Crystal & Symmetry & Functional & Remark & Energy of mixing from PbSe and GeSe in the I4/mmm structure [meV/atom] \\
\hline
PbGe$_3$Se$_4$ & I4/mmm & r²SCAN & doubtful: it includes the strain energy of another functional's geometry & 53.98 \\